Simulation summary

DD-PBE0 on HSE06 geometries run on diamond cubic Si (Fd-3m), interstitial Zn, charge +1, spin 1/2, about Td symmetry, nucleus: Si with 4 Si at 2.36 Å, 7.08 Å from the atom with the most spin, mean of 4 alike (remark: probably depends on the cell's size) finished: net spin on the atom (in its Voronoi cell) = 0.001 electrons
TASK on r²SCAN geometries run on P63mc 4H-SiC with 2.08% B occupancy of the Si sublattice (1.0×10²¹ cm⁻³), periodic array of neutral dopants, site beside 4 C (hexagonal), at the undoped r2SCAN lattice, site symmetry 3m, no spin-orbit coupling (remark: not checked against measurements; another form is close in energy, and other methods may prefer it) finished: Fermi level below the valence band edge (undoped host with as many holes in jellium) = 0.167 eV
LAK on r²SCAN geometries run on a-InGaZnO (In:Ga:Zn = 2:1:1), In atom (bonded to 5 O at 2.05 to 2.38 Å), defect-free, quenched sample 2 (remark: such values missed their lab check, which had only other elements; a learned potential made the glass) finished: quadrupole coupling C_Q of ¹¹⁵In = 147 MHz
transition-state theory on r²SCAN+rVV10 run on SiO₂ glass, reaction Si-O + HF → Si-F + H-O of one molecule with one Si-O bond, at one 1.65 Å bond picked for a low product, with the attacked Si bonded to 4 O, and the leaving O to 2 Si at an angle of 157° to the bond (remark: not checked against measurements; a learned potential made the glass; may be several orders of magnitude too high; no tunnelling or back reaction) finished: log10 of the rate constant in s⁻¹ (once the molecule is beside the bond, 25 °C) = -1.3, log10 of the rate per bond in s⁻¹ (in equilibrium with the gas at 1 bar, 25 °C) = -4.1